First-principles data

compound & space group & case & theory & result \\
\hline
Sr2SiO4 & I4/mmm & - & PBEsol & elastic constant C13 88.70 GPa; elastic constant C33 253.7 GPa; elastic constant C44 74.48 GPa; Poisson's ratio (Hill average) 0.248; longitudinal speed of sound in a polycrystal 6.896 km/s; transverse speed of sound in a polycrystal 3.992 km/s \\
Sr5PbS6 & #162 & - & r²SCAN & elastic constant C13 26.76 GPa; elastic constant C33 114.9 GPa; elastic constant C44 32.06 GPa; Poisson's ratio (Hill average) 0.254; longitudinal speed of sound in a polycrystal 4.714 km/s; transverse speed of sound in a polycrystal 2.707 km/s \\
Sr2CoPt3Si4 & #115 & - & PBEsol & elastic constant C13 100.5 GPa; elastic constant C33 178.5 GPa; elastic constant C44 68.50 GPa; largest spin moment on one atom 0.772 μB; Poisson's ratio (Hill average) 0.313; longitudinal speed of sound in a polycrystal 4.693 km/s \\
LiHg2GaSe4 & #82 & - & WC & elastic constant C13 39.66 GPa; elastic constant C33 57.39 GPa; elastic constant C44 17.68 GPa; Poisson's ratio (Hill average) 0.366; longitudinal speed of sound in a polycrystal 3.170 km/s; transverse speed of sound in a polycrystal 1.456 km/s \\
ordered Mg0.25Cd0.75Te & #115 & - & r²SCAN & elastic constant C13 34.27 GPa; elastic constant C33 50.46 GPa; elastic constant C44 19.60 GPa; Poisson's ratio (Hill average) 0.343; longitudinal speed of sound in a polycrystal 3.359 km/s; transverse speed of sound in a polycrystal 1.641 km/s \\
BaTaP2 & #166 & - & HSE06 & elastic constant C13 65.50 GPa; elastic constant C33 183.1 GPa; elastic constant C44 82.05 GPa; Poisson's ratio (Hill average) 0.252; longitudinal speed of sound in a polycrystal 4.814 km/s; transverse speed of sound in a polycrystal 2.771 km/s \\
LaTlSe2 & #166 & - & PBEsol & elastic constant C13 29.75 GPa; elastic constant C33 58.42 GPa; elastic constant C44 26.40 GPa; Poisson's ratio (Hill average) 0.279; longitudinal speed of sound in a polycrystal 3.183 km/s; transverse speed of sound in a polycrystal 1.762 km/s \\
Pb2ZrO2Se2 & #139 & - & PBEsol & elastic constant C13 35.80 GPa; elastic constant C33 117.7 GPa; elastic constant C44 27.28 GPa; Poisson's ratio (Hill average) 0.275; longitudinal speed of sound in a polycrystal 4.303 km/s; transverse speed of sound in a polycrystal 2.396 km/s \\
Rb2SCl4Br2 & #139 & - & HSE06 & elastic constant C13 8.00 GPa; elastic constant C33 17.56 GPa; elastic constant C44 7.41 GPa; Poisson's ratio (Hill average) 0.259; longitudinal speed of sound in a polycrystal 2.521 km/s; transverse speed of sound in a polycrystal 1.439 km/s \\
SrCa2As2 & #164 & - & PBEsol & elastic constant C13 28.67 GPa; elastic constant C33 44.15 GPa; elastic constant C44 32.47 GPa; Poisson's ratio (Hill average) 0.268; longitudinal speed of sound in a polycrystal 4.384 km/s; transverse speed of sound in a polycrystal 2.469 km/s \\
Ca2MgO3 & P-3m1 & - & r²SCAN & elastic constant C13 68.51 GPa; elastic constant C33 263.8 GPa; elastic constant C44 89.85 GPa; Poisson's ratio (Hill average) 0.236; longitudinal speed of sound in a polycrystal 8.360 km/s; transverse speed of sound in a polycrystal 4.916 km/s \\
Fe7Pb & I4/mmm & - & r²SCAN & elastic constant C13 120.9 GPa; elastic constant C33 179.3 GPa; elastic constant C44 67.33 GPa; largest spin moment on one atom 2.811 μB; Poisson's ratio (Hill average) 0.357; longitudinal speed of sound in a polycrystal 4.562 km/s \\
Hf8FeCoZn2 & #139 & - & r²SCAN & elastic constant C13 93.78 GPa; elastic constant C33 171.2 GPa; elastic constant C44 77.00 GPa; largest spin moment on one atom 1.312 μB; Poisson's ratio (Hill average) 0.281; longitudinal speed of sound in a polycrystal 4.092 km/s \\
VPd5Si & #123 & keeping the TiPd5Si lattice & PBEsol & elastic constant C13 138.7 GPa; elastic constant C33 280.7 GPa; elastic constant C44 82.18 GPa; largest spin moment on one atom 1.394 μB; Poisson's ratio (Hill average) 0.316; longitudinal speed of sound in a polycrystal 5.436 km/s \\
Li3PSe4 & #121 & - & PBEsol & elastic constant C13 26.68 GPa; elastic constant C33 29.18 GPa; elastic constant C44 14.66 GPa; Poisson's ratio (Hill average) 0.369; longitudinal speed of sound in a polycrystal 3.429 km/s; transverse speed of sound in a polycrystal 1.563 km/s \\
MgNb2C & #160 & - & PBEsol & elastic constant C13 64.13 GPa; elastic constant C33 205.7 GPa; elastic constant C44 66.96 GPa; Poisson's ratio (Hill average) 0.261; longitudinal speed of sound in a polycrystal 6.220 km/s; transverse speed of sound in a polycrystal 3.537 km/s \\
TiS & #187 & - & r²SCAN & elastic constant C13 87.34 GPa; elastic constant C33 348.8 GPa; elastic constant C44 144.3 GPa; Poisson's ratio (Hill average) 0.208; longitudinal speed of sound in a polycrystal 8.095 km/s; transverse speed of sound in a polycrystal 4.914 km/s \\
V2CoNi2Si4 & #156 & - & PBEsol & elastic constant C13 133.4 GPa; elastic constant C33 267.2 GPa; elastic constant C44 88.60 GPa; largest spin moment on one atom 0.537 μB; Poisson's ratio (Hill average) 0.333; longitudinal speed of sound in a polycrystal 7.012 km/s \\
AgLi2IrH6 & P-3m1 & - & SG4 & elastic constant C13 1.85 GPa; elastic constant C33 195.4 GPa; elastic constant C44 1.57 GPa; Poisson's ratio (Hill average) 0.319 \\
Sr2SI2 & #166 & - & r2SCAN+D3(BJ) & elastic constant C13 9.29 GPa; elastic constant C33 24.70 GPa; elastic constant C44 7.20 GPa; Poisson's ratio (Hill average) 0.257 \\
Ba2AsH & #129 & - & vdW-DF3-opt2 & elastic constant C13 14.74 GPa; elastic constant C33 94.34 GPa; elastic constant C44 12.83 GPa; Poisson's ratio (Hill average) 0.276; longitudinal speed of sound in a polycrystal 3.436 km/s; transverse speed of sound in a polycrystal 1.910 km/s \\
LuGaB2O6 & #148 & - & r²SCAN & elastic constant C13 115.6 GPa; elastic constant C33 227.4 GPa; elastic constant C44 80.95 GPa; Poisson's ratio (Hill average) 0.297; longitudinal speed of sound in a polycrystal 7.018 km/s; transverse speed of sound in a polycrystal 3.773 km/s \\
Cs2CuAuI6 & #139 & - & PBEsol & elastic constant C13 4.66 GPa; elastic constant C33 27.01 GPa; elastic constant C44 3.47 GPa; Poisson's ratio (Hill average) 0.301; longitudinal speed of sound in a polycrystal 2.007 km/s; transverse speed of sound in a polycrystal 1.071 km/s \\
Co2Ni2GeSi & #99 & keeping the Pt2Ni2GeSi lattice & r²SCAN & elastic constant C13 75.63 GPa; elastic constant C33 208.5 GPa; elastic constant C44 50.85 GPa; largest spin moment on one atom 1.314 μB; Poisson's ratio (Hill average) 0.300; longitudinal speed of sound in a polycrystal 4.744 km/s \\